r²SCAN run on Mg2Rh3P (P4132) finished: density = 7.22 g/cm³, cohesive energy = 4.58 eV/atom, states at Fermi level = 0.135 per eV per atom
vdW-DF3-opt2 run on Ti2NCl2 MXene finished: density = 4.00 g/cm³, energy above competing phases = -42 meV/atom, states at Fermi level = 0.32 per eV per atom
r²SCAN run on Sc2InS (P63/mmc) finished: density = 4.69 g/cm³, energy above competing phases = 14 meV/atom, cohesive energy = 4.68 eV/atom, states at Fermi level = 0.51 per eV per atom
r²SCAN run on κ-carbide Co3AlC finished: density = 6.97 g/cm³, energy above competing phases = 112 meV/atom, cohesive energy = 5.18 eV/atom, states at Fermi level = 0.35 per eV per atom